Task: estimate the r2SCAN result for one additional S atom incorporated in an amorphous WN matrix (in one cell, at the highest saddle of the easiest endless path, with nearby atoms N 1.62, W 2.19, W 2.19, W 2.73 Å away) (remark: a learned potential made the glass).
Answer: Bader charge of S 0.01 e, rough partial volume of S 24.5 Å³ and largest displacement of a host atom (one of W) 1.61 Å

Task: estimate the r2SCAN result for S bound to a monovacancy in tantalum metal (Ta) (P4_2/mnm) (lowest-energy Ta site, S coordinated by 8 Ta).
Answer: Bader charge of S -1.40 e and Bader volume of S 18.4 Å³

Task: estimate the r2SCAN on r2SCAN+rVV10 geometries result for an S atom (bonded to C, and to Hf of the surface) of intact adsorbed COS on hydroxylated monoclinic HfO2(-111) surface (2.3 terminal OH/nm², 2.3 bridging OH/nm²) (at a coverage of 0.76/nm²) (remark: at best metastable, as a reacted form is lower).
Answer: Bader charge of S (ground state) -0.04 e, Bader charge of S (with the core hole, counting its charge) -0.01 e and adsorbate's gain of Bader electrons with the core hole (which overstates the charge transfer) 0.33